Simulation summary

formula & method & remark & result \\
\hline
P-3m1 CaMg2Sb2(0001) on P-3m1 Cs2PtC2(11-20) & r2SCAN+rVV10 & - & ideal work of separation 0.683 J/m^2; shortest distance across the interface 2.27 Å; interface dipole barrier 1.59 eV \\
Fm3̄m Cu(110) with a P6₃/mcm Hf₅Si₃(101̄0) overlayer, fit 2 & r2SCAN+rVV10 & - & ideal work of separation 3.63 J/m^2; shortest distance across the interface 2.45 Å; work function of the film minus that of the substrate -0.428 eV \\
Pnma CaTiO₃(100) with a P2₁/c La₂Si₂O₇(011) overlayer, fit 2 & r2SCAN+rVV10 & - & ideal work of separation 0.950 J/m^2; shortest distance across the interface 2.00 Å; interface dipole barrier -1.87 eV \\
Fm3̄m ScSe(100) with a P4/mmm TiAl(001) overlayer, fit 2 & r2SCAN+rVV10 & - & ideal work of separation 2.24 J/m^2; shortest distance across the interface 2.60 Å; work function of the film minus that of the substrate 1.52 eV \\
Cmcm ZrSi₂(010) with a Pm3̄m BaMoO₃(100) overlayer & r2SCAN+rVV10 & - & ideal work of separation 3.14 J/m^2; shortest distance across the interface 2.09 Å \\
Pbcn Rh₂O₃(001) with a Fm3̄m Au(110) overlayer & r2SCAN+rVV10 & this method failed a lab check: work of separation & ideal work of separation 1.92 J/m^2 \\
P-3m1 ZrTe2(0001) on I4122 CdAs2(100) & r2SCAN+rVV10 & this method failed a lab check: work of separation & ideal work of separation 0.329 J/m^2 \\
Im3̄m W(111) with a P6₃/mcm Ta₅N₆(0001) overlayer & r2SCAN+rVV10 & - & ideal work of separation 3.66 J/m^2; shortest distance across the interface 2.09 Å; work function of the film minus that of the substrate -0.273 eV \\
I4/mmm Bi₂O₂Te(112) with a P6₃/mmc TiSe(101̄0) overlayer & r2SCAN+rVV10 & this method failed a lab check: work of separation & ideal work of separation 0.767 J/m^2 \\
Fm3̄m Au(111) with a Pnma NiSi(111) overlayer & r2SCAN+rVV10 & - & ideal work of separation 2.62 J/m^2; shortest distance across the interface 2.44 Å; work function of the film minus that of the substrate -0.725 eV \\
Fm3̄m SrS(100) with a Pm3̄m Ca₃SnO(100) overlayer & r2SCAN+rVV10 & - & ideal work of separation 0.741 J/m^2; shortest distance across the interface 2.47 Å; interface dipole barrier 0.0622 eV \\
P4₂/nmc ZrO₂(101) with a P6̄m2 InSe(0001) overlayer & r2SCAN+rVV10 & - & ideal work of separation 0.288 J/m^2; shortest distance across the interface 3.13 Å; interface dipole barrier 0.00722 eV \\